formula, symmetry, system, functional, result
(100)-oriented NaAgN2O4 surface, "Fdd2, no. 43", 5.8 Å slab, PET-OMAD-S+D3(BJ) (machine-learned potential), surface formation energy 0.3 J m-2
magnesium mercury selenide MgHg2Se3, "Cm, no. 8", -, HSE06, V/N 28 Å^3/atom
rubidium copper chloride RbCuCl3, "C2/c, no. 15", -, PBEsol, lattice constant a 11.96 Å; unit-cell edge length b 6.844 Å; c lattice constant 12.28 Å
barium calcium magnesium telluride BaCaMgTe3, "Cmcm, no. 63", "neutral vacant tellurium site (6-fold site), supercell size: 36 atoms, reference: pure elements", SevenNet-l3i5 (machine-learned potential), formation enthalpy 2.6 eV
Sc5Ga2Sn, Fmmm, "neutral Sc-on-Ga antisite, 32-atom cell", EV93, electronic DOS in a window of about ±0.4 eV centered on the Fermi energy 1.123 states/eV per atom
barium palladium germanide BaPd2Ge, "P63/mmc, no. 194", "(11-20) facet, 4.4 Å slab", PET-OMat-S (machine-learned potential), surface formation energy 0.7 J m-2
Mg4Pt5Cu, P4/mmm, "(110) surface, 8.3 Å film", r2SCAN, surface formation energy 1.6 J m-2
SrS3, Aea2, "(100) surface, 10.1 Å film", rSCAN, EA 3.4 eV